First-principles data

Formula	Method	Remark	Result	expt.
a-BaTiO3/4H-SiC	r2SCAN meta-GGA	a learned potential made the glass	insulator density 4.274 g/cm³; insulator's optical permittivity 3.422	-
crystalline Ta electrode on a-ZrO2, interfacial oxygen 4.5 nm⁻²	r²SCAN with HSE06 band edges	a learned potential made the glass; doubtful	hole barrier 4.074 eV	-
Ga4GeO8(001) covered by TiSi(110)	r²SCAN+rVV10	this method failed a lab check: work of separation	work of separation 1.90 J/m²	-
Fe(100) covered by BeO(11-20)	r²SCAN+rVV10	this method missed its lab check	static permittivity of the film's bulk crystal along the normal 6.71; electronic permittivity of the film's bulk crystal along the normal 2.95	-
YSi/InGaP2(110) stack	r²SCAN with HSE06 band edges	this method failed a lab check: a barrier's change between two contacts on one III–V crystal; this method failed a lab check: a barrier's change between two nitrides or other such compounds on Si or Ge	electron barrier 0.53 eV; hole barrier 1.20 eV	-
Zr3Ni electrode on a-SiO2	r2SCAN meta-GGA	a learned potential made the glass	effective work function 3.481 eV; work function of the parted electrode 3.315 eV; unrelaxed work of separation 2.704 J/m²	-
Cs2GeF6(110)/CsAu(110) stack	r²SCAN+rVV10 with HSE06 band edges	-	valence offset (film less substrate) -6.55 eV; conduction offset (film less substrate) 1.17 eV	-
Ge/Si on Si(001)	HSE06 + spin-orbit coupling	-	electron barrier from the first layer into the second -0.392 eV; hole barrier from the first layer into the second 1.060 eV; computed first layer's gap 0.455 eV; computed second layer's gap 1.123 eV	the interface of Si with Ge: conduction band offset 0.26 eV (in size, capacitance-voltage), valence band offset 0.4 eV (in size, polycrystalline Ge film on n-type and p-type Si)